Calculated properties

Within r²SCAN, Heᵢ in N1 Ti2 Zn1 (space group Cmcm, orthorhombic) is found to have a binding energy of a single interstitial He atom of -2.34 eV, a volume occupied by a single inserted He atom of 6.5 Å³ and a He-induced change in net cell magnetic moment (one atom added) of 0.00 μB.